Simulation summary

At the PBEsol ΔSCF on r2SCAN+rVV10 geometries level, a C atom (bonded to 3 H and C) of intact adsorbed HNEtMe on bare Ru(0001) (coverage 0.99 per nm²) (remark: not checked against measurements) shows a core-level C 1s binding-energy shift (relative to C bonded to 3 H and C in gaseous HNEtMe, after adding the adsorbate-free surface's work function) of -0.88 eV. At the r2SCAN ΔSCF on r2SCAN+rVV10 geometries level, a C atom (in C12H29N3Ta; bonded to N and 3 C) of the adsorbed product of the step O-H* + Ta(NtBu)(NEt2)3 → O-Ta(NtBu)(NEt2)2* + HNEt2 on hydroxylated monoclinic HfO2(-111), with 2.3 terminal OH and 2.3 bridging OH per nm² (coverage 0.76 per nm²) (remark: not checked against measurements; the product may have lower forms) shows a core-level C 1s binding-energy shift (relative to C bonded to N and 3 C in gaseous Ta(NtBu)(NEt2)3) of -0.15 eV, an initial-state part of the C 1s shift (relative to C bonded to N and 3 C in gaseous Ta(NtBu)(NEt2)3) of 0.89 eV and a final-state (screening) part of the C 1s shift (relative to C bonded to N and 3 C in gaseous Ta(NtBu)(NEt2)3) of -1.04 eV. At the r2SCAN ΔSCF on r2SCAN+rVV10 geometries level, a C atom (in C2H6Al; bonded to 3 H and Al; one of 2 alike) of the adsorbed product of the step O-H* + AlMe3 → O-AlMe2* + CH4 on GaN(0001) with three OH and one H2O per four outermost Ga atoms, one on each (θ = 0.95 nm⁻²) (remark: not checked against measurements; the slab has an unscreened polarization field; the surface is metastable, as it has a lower form; the product may have lower forms) shows a shift in C 1s binding energy from that of C bonded to 3 H and Al in gaseous trimethylaluminum (TMA) of -1.56 eV, a C 1s core-level shift in the initial-state approximation, referenced to C bonded to 3 H and Al in gaseous Al(CH3)3 of -0.51 eV and a ΔEFS(C 1s) vs. C(3 H, Al) in AlMe3(g) of -1.05 eV. At the r2SCAN ΔSCF on r2SCAN+rVV10 geometries level, a C atom (in C2H5; bonded to 3 H and C; one of 2 alike) of reacted GaEt3 (split into C2H5Ga (on Ir) and 2 × C2H5 (on Ir)) on pristine iridium (111) substrate (θ = 0.98 nm⁻²) (remark: not checked against measurements; other products may be lower) shows a ΔBE (C 1s, adsorbate-free surface WF added) vs. C bonded to 3 H and C in TEGa gas of -1.10 eV, an initial-state part of the C 1s shift (relative to C bonded to 3 H and C in gaseous GaEt3, after adding the adsorbate-free surface's work function) of 1.11 eV and a final-state (screening) part of the C 1s shift (relative to C bonded to 3 H and C in gaseous GaEt3, after adding the adsorbate-free surface's work function) of -2.21 eV. At the all-electron r2SCAN ΔSCF on r2SCAN+rVV10 geometries level, a C atom (bonded to N and 3 C) of gaseous tert-butylamine (tBuNH2) (gas phase, single molecule) shows a ΔEB(C 1s) relative to C bound to 4 H in CH4(g) of 0.61 eV. At the r2SCAN ΔSCF on r2SCAN+rVV10 geometries level, a C atom (bonded to 3 H and N; one of 6 alike) of intact adsorbed HfCp(NMe2)3 on pristine molybdenum (110) substrate (θ = 0.89 nm⁻²) (remark: not checked against measurements; partly dissociated, with a bond stretched by over 18%; the hole is probably overscreened in this small cell; a charge-transfer final state, so the main line may lie higher) shows a ΔBE(C 1s) vs. C bonded to 3 H and N in HfCp(NMe2)3(g) (adsorbate-free surface work function added) of -0.04 eV and a final-state (screening) part of the C 1s shift (relative to C bonded to 3 H and N in gaseous HfCp(NMe2)3, after adding the adsorbate-free surface's work function) of -1.39 eV. According to r2SCAN ΔSCF on r2SCAN+rVV10 geometries, a C atom (in C2H5; bonded to 2 H and C, and to Pd of the surface) of the adsorbed product of the step ZnEt2 → ZnEt* + Et* on bare Pd(111) (coverage 0.95 per nm²) (remark: not checked against measurements; the product may have lower forms) has a C 1s core-level shift vs. C bonded to 3 H and C in gaseous DEZ (adsorbate-free surface work function added) of -1.98 eV, an initial-state part of the C 1s shift (relative to C bonded to 3 H and C in gaseous ZnEt2, after adding the adsorbate-free surface's work function) of 1.72 eV and a final-state (screening) part of the C 1s shift (relative to C bonded to 3 H and C in gaseous ZnEt2, after adding the adsorbate-free surface's work function) of -3.70 eV. At the RPBE ΔSCF on r2SCAN+rVV10 geometries level, a C atom (in C5H7O2; bonded to H and 2 C) of the adsorbed product of the step Cu(acac)2 → Cu(acac)* + acac* on pristine aluminum (111) substrate (θ = 0.91 nm⁻²) (remark: not checked against measurements; the product may have lower forms) shows a XPS chemical shift of C 1s vs. C bonded to 4 H in CH4(g) (adsorbate-free surface work function added) of -2.62 eV. According to HSE06 ΔSCF on r2SCAN+rVV10 geometries, a C atom (bonded to 3 H and C; one of 5 alike) of intact adsorbed Ta(OEt)5 on hydroxylated α-Al2O3(0001) termination with 15.3 μ-OH/nm² (θ = 0.73 nm⁻²) (remark: not checked against measurements) has a core-level C 1s binding-energy shift (relative to C bonded to 3 H and C in gaseous Ta(OEt)5) of -0.90 eV. At the PBEsol ΔSCF on r2SCAN+rVV10 geometries level, a C atom (in a molecule with no bond to the surface; bonded to 3 H and C) of intact adsorbed EtCOOH on β-Si3N4(0001) with 6.0 NH2 and 6.0 NH per nm² (coverage 0.67 per nm²) (remark: not checked against measurements) shows a core-level shift of C 1s with respect to the C bonded to 3 H and C in gaseous propanoic acid of -1.77 eV. At the PBEsol ΔSCF on r2SCAN+rVV10 geometries level, a C atom (in C4H10Al; bonded to 2 H, C and Al, and to Al of the surface) of reacted AlEt3 (split into C4H10Al (on Al and N) and C2H5 (on Al)) on clean AlN(10-10) slab (θ = 1.08 nm⁻²) (remark: not checked against measurements; other products may be lower) shows a ΔEB(C 1s) with C bonded to 2 H, C and Al in gas-phase AlEt3 as zero of -0.19 eV. According to PBEsol ΔSCF on r2SCAN+rVV10 geometries, a C atom (in C11H24HfN3; bonded to 3 H and N; one of 6 alike) of reacted HfCp(NMe2)3 (turned into C11H24HfN3 (with H from the slab, on O)) on Ge(100)-(2×1), with one OH and one H on each dimer, and every OH on the same side of the row (coverage 0.78 per nm²) (remark: not checked against measurements; other products may be lower) has a ΔBE(C 1s) vs. C bonded to 3 H and 1 N in HfCp(NMe2)3(g) of -0.70 eV.